{"formula": "the reaction (CH3)3CNH2* → CH3C(CH2)(CH3)NH2* + H* on Ru(0001) precovered with 1.3 dmpd per nm²", "case": "1.59 nm² cell, dmpd: 2,4-dimethylpentadienyl", "xc": "harmonic transition-state theory on RPBE//rev-vdW-DF2", "remark": "any barrier to entering the layer is left out; may be too fast, as any rise to the separated fragments isn't counted", "log10 of the reactive sticking probability at 300 °C, assuming no blocking by the layer": -12.1}